First-principles data

Ti2CN (P3m1)
functional: PET-OMat-S (machine-learned potential)
ΔE relative to the P-3m1 ordered structure (33% unlike pairs): -2.281 meV/atom